Simulation summary

HSE06 run on tetragonal cadmium silicon diphosphide in I-42d, (110) surface, d_slab = 6.0 Å finished: ionization potential = 5.76 eV
r²SCAN+D3(BJ) run on Cs4RhO4 in I4/m, (100) surface, 8.6 Å film (remark: not the ground state) finished: ionization potential = 2.02 eV
HISS run on Ag2Ga2SSe3 in C2, (100) surface, 10.9 Å film finished: ionization potential = 7.11 eV
PBEsol run on RbTiSe2, (001)-oriented film, ca. 8 Å thick, in the ordered crystal's own setting, outermost Se sites occupied by Te finished: ionization potential = 4.23 eV
LDA run on orthorhombic In4AlP4Sb in Imm2, (010) surface, d_slab = 8.4 Å finished: ionization potential = 4.81 eV
r2SCAN run on In2Sb4Se4Te5, nanosheet (remark: doubtful) finished: ionization potential = 5.31 eV
BLYP run on tetragonal Cs2AuBr7 in I4/mmm, (100) surface, d_slab = 15.9 Å finished: ionization potential = 5.75 eV
rVV10 run on monoclinic HfZrSSe3 in Cm, nanosheet, 1-layer finished: ionization potential = 5.85 eV
r2SCAN run on artroeite (H2PbAlO2F3), (010) surface, d_slab = 11.6 Å finished: ionization potential = 7.09 eV
r2SCAN run on CsNa2Bi in Fm-3m, (110) surface, 8.6 Å film finished: ionization potential = 2.82 eV
LDA run on Y2Sc2AlN5 in C2/m, (110) surface, 12.1 Å film finished: ionization potential = 3.30 eV
HSEsol run on monoclinic AgHg2InS4 in Cm, (010) surface, d_slab = 8.2 Å finished: ionization potential = 6.25 eV